formula & space group & system & theory & remark & E_form [eV] \\
\hline
Sr₂CaF₆ & P3̄m1 & Hᵢ⁰, 36-atom cell, from the pure elements & LDA & - & 2.30 \\
cotunnite-type SrH₂ & - & Liᵢ⁰, 24-atom cell, H-rich & GGA-PBE & - & 1.74 \\
SnPt₃SSe₇ & Pm & V_{Pt}⁰ (next to 1 S and 5 Se), 24-atom cell, from the pure elements & PBE+D3(BJ) & - & 2.97 \\
GaAl₂As₂Sb & P3m1 & V_{As}⁰ (next to 1 Al and 3 Ga), 24-atom cell, from the pure elements & PBE+D4 & doubtful: it includes the strain energy of another functional's geometry & 2.77 \\
In₂AsSb & P4̄m2 & V_{Sb}⁰, 32-atom cell, from the pure elements & GGA-PBE & - & 1.97 \\
CdSnSb₂ & P3m1 & Sb_{Sn}⁰, 36-atom cell, from the pure elements & WC & doubtful: it includes the strain energy of another functional's geometry & 0.71 \\
Ba2YInTe5 & P21 & neutral Te-on-In antisite, 36-atom cell, from the pure elements & MACE-MPA-0 (machine-learned potential) & - & 1.63 \\
YSi2TaO8 & I-4m2 & neutral O vacancy (site 1 of 2), 36-atom cell, from the pure elements & r²SCAN & - & 6.11 \\
Mg₈S₄Se₃Te & P3m1 & V_{S}⁰ (site 3 of 4), 48-atom cell, from the pure elements & GGA-PBE & - & 4.32 \\
ScCuS₂ & P3m1 & V_{Cu}⁰, 36-atom cell, from the pure elements & PW91 & doubtful: it includes the strain energy of another functional's geometry & 0.51 \\
WSSe & - & V_{W}⁰ in a sheet, 36-atom cell, from the pure elements & AM05 & doubtful: it includes the strain energy of another functional's geometry & 5.93 \\
MgZnO₂ & R3m & Liᵢ⁰, under +3% of biaxial strain in the (0001) plane ({111} on the underlying cubic axes), 28-atom cell, from the pure elements & SevenNet-l3i5 (machine-learned potential) & - & -0.47 \\
WSiC2 & R3m & neutral C-on-W antisite, 28-atom cell, from the pure elements & LAK & doubtful: it includes the strain energy of another functional's geometry & 1.52 \\
HfAl₃ & C2/m & V_{Hf}⁰, 32-atom cell, Al-rich & GGA-PBE & doubtful: it includes the strain energy of another functional's geometry & 0.44 \\
InGaAlSb₃ & P3m1 & V_{Sb}⁰ (next to 1 Al and 3 In), 24-atom cell, from the pure elements & r²SCAN & doubtful: it includes the strain energy of another functional's geometry & 2.42 \\
HfTiS₂Se₂ & Pm & Se_{S}⁰ (next to 2 Hf and 1 Ti), 24-atom cell, from the pure elements & PBE+D3(BJ) & - & 0.55 \\
MgZn₅Se₃Te₃ & P3m1 & Mg_{Te}⁰ (next to 3 Mg and 1 Zn), 36-atom cell, from the pure elements & PBE+D3 & doubtful: it includes the strain energy of another functional's geometry & 3.78 \\
Ca₂NBr & R3̄m & V_{Ca}⁰, under +2.25% of biaxial strain in the (0001) plane (on the ordered crystal's own axes), 28-atom cell, from the pure elements & GGA-PBEsol & - & 5.18 \\
LuNiP & F-43m & neutral Lu vacancy, 24-atom cell, from the pure elements & GGA-PBEsol & - & 1.37 \\
Al₄N₃P & Pm & V_{Al}⁰ (site 4 of 4), under +1.5% of biaxial strain in the (001) plane (on the ordered crystal's own axes), 32-atom cell, from the pure elements & SevenNet-l3i5 (machine-learned potential) & - & 4.17 \\
Mg3CdCu8 & P-4m2 & neutral Cu vacancy (site 1 of 2), 24-atom cell, from the pure elements & PET-OMAD-S (machine-learned potential) & - & 1.09 \\
HfSTe & P3m1 & Te_{S}⁰, 27-atom cell, from the pure elements & PET-MAD-S 1.6 (machine-learned potential) & doubtful: it includes the strain energy of another functional's geometry & 1.62 \\
Sb₄Se₃Te₃ & P1 & V_{Sb}⁰ (site 2 of 4), 30-atom cell, from the pure elements & r2SCAN+D4 & doubtful: it includes the strain energy of another functional's geometry & 1.44 \\
Mg₄ZnO₅ & R3̄m & Liᵢ⁰, 40-atom cell, from the pure elements & GGA-PBEsol & - & 3.35 \\